Compound  Case  Functional  Remark  Hf 4f7/2 core-level binding energy (CLBE, from the surface's pre-adsorption vacuum level, aligned to one measured peak) [eV]
(1̄11)-oriented monoclinic HfO₂ after surface hydroxylation (2.3 × 10¹⁴ terminal and 2.3 × 10¹⁴ bridging OH groups/cm²)  surface Hf atom (bonded to 6 O, and to Br of the adsorbate; 1.6 Å below the adsorbate-free surface's top heavy atom; one of 3 alike) beside intact adsorbed HfBr4, coverage 0.76 per nm²  HSE06 ΔSCF on r2SCAN+rVV10 geometries  its lab check passed, but had no case like this; its calibration, in a metal, may not carry over; at best metastable, as a reacted form is lower; a bond of the surface opens; less sure for a transition metal in a compound  21.45